Compound & Symmetry & System & Functional & Remark & Result \\
\hline
cubic TaInF$_{6}$ & Fm$\bar{3}$m, #225 & - & GGA-PBEsol & - & ε$_{s}$ 7.9 \\
cubic Mn$_{2}$CoAl & F$\bar{4}$3m, #216 & - & TASK & doubtful: the run may have ended in a false, metastable or unconverged electronic or spin state & maximum local spin moment 3.770 Bohr magnetons \\
orthorhombic Rb$_{3}$CuI$_{2}$ & Immm, #71 & +1.5% biaxial strain in the (001) plane & MACE-MPA-0 (machine-learned potential) & without LO-TO splitting & highest-frequency Γ mode without LO–TO splitting 77 cm^-1 \\
Cd3BeSeTe3 & Pmm2 & - & mBJ & - & effective mass of electrons 0.18 mₑ \\
monoclinic Na$_{6}$AsPS$_{8}$ & Pm, #6 & - & GGA-PBEsol & - & orientationally averaged electronic relative permittivity ε$_{r}$,∞ 3.473; orientationally averaged refractive index in the long-wavelength limit 1.864 \\
rhombohedral Mg$_{2}$NH & R$\bar{3}$m, #166 & - & LDA & - & E$_{f}$ -0.76 eV per atom \\
In4Bi2SbSe & I-42m & - & r²SCAN & - & DOS within ~0.4 eV of E$_{F}$ 0.271 states/eV per atom; highest zone-center phonon frequency of the computed cell 153.3 cm^-1; mixing energy relative to In$_{4}$Sb$_{3}$Se and In$_{4}$Bi$_{3}$Se in the I$\bar{4}$2m structure 6.452 meV per atom \\
triclinic RbSeO$_{4}$ & P$\bar{1}$, #2 & on the lattice of KSeO4 & MACE-MPA-0 (machine-learned potential) & - & lowest zone-centre optic mode frequency (negative when imaginary) 32.71 cm^-1 \\
tetragonal ScHfV$_{2}$P$_{2}$ & I4mm, #107 & - & PET-OMAD-S (machine-learned potential) & - & c$_{44}$ 101.4 GPa; Poisson's ratio from the Hill-averaged bulk and shear moduli 0.295; longitudinal wave speed c$_{L}$ in a polycrystal 5.990 km/s; v$_{t}$ (polycrystal) 3.229 km/s; Debye temperature derived from elastic moduli 437.8 K \\
TaPd5 & Cmmm & - & r²SCAN & - & computed energy band gap 0.00 eV \\
rhombohedral La$_{2}$TiInO$_{6}$ & R$\bar{3}$, #148 & - & SCAN & - & total magnetic moment per atom 0.10 Bohr magnetons per atom \\
VIr2Rh & P4/mmm & +2% biaxial strain in the (110) plane & HSE & - & DOS within ~0.2 eV of E$_{F}$ 0.362 states/eV per atom; average v$_{F}$ 6.302 10⁵ m/s; strain energy per atom 24.19 meV per atom; average in-plane normal stress (+ tensile, − compressive) 13.79 GPa \\
rock-salt titanium nitride & - & - & MEAM (force field) & without LO-TO splitting & highest-frequency Γ mode without LO–TO splitting 545 cm^-1 \\
trigonal Zr$_{3}$STe$_{5}$ & P3m1, #156 & - & LDA & - & DOS within ~0.2 eV of E$_{F}$ 0.325 states/eV per atom \\
tetragonal Au$_{2}$CuIn & I4/mmm, #139 & - & HSE & - & E$_{f}$ -0.15 eV per atom \\
CaAg2Se2 & P-3m1 & - & MACE-MPA-0 (machine-learned potential) & - & c$_{44}$ 20.82 GPa; Poisson's ratio from the Hill-averaged bulk and shear moduli 0.320; longitudinal wave speed c$_{L}$ in a polycrystal 3.632 km/s; v$_{t}$ (polycrystal) 1.867 km/s; Debye temperature derived from elastic moduli 216.8 K \\